When BaMnPF (P4/nmm) is calculated with HSE06 with independent particles, the electronic dielectric constant ε_∞ (HSE06, IPA) is 6.00 and the HSE06 absorption coefficient at 248 nm is 73.68 per μm.